{"compound": "monoclinic HfO2", "system": "niobium-barium pair (Nb_Hf–Ba_Hf), charge 0, spin 1/2, about C1 symmetry, nucleus: Ba with 8 O at 2.41 to 3.27 Å, part of the defect, 4.42 Å from the atom with the most spin", "method": "HSE", "remark": "this charge is never the stable one", "¹³⁷Ba quadrupole coupling constant CQ [MHz]": -115, "asymmetry of the EFG tensor": 0.62, "Voronoi atomic spin population ρ [electrons]": 0.022, "atomic s spin population ρs (PAW sphere) [electrons]": 0.002, "atomic p spin population ρp (PAW sphere) [electrons]": 0.015, "atomic d spin population ρd (PAW sphere) [electrons]": 0.008}